Rb2Tl3Hf2F13 (C2/m); DFT (PBE); heat of formation: -3.03 eV per atom
EuBi2S4 (R-3m); DFT (r2SCAN); heat of formation: -0.97 eV per atom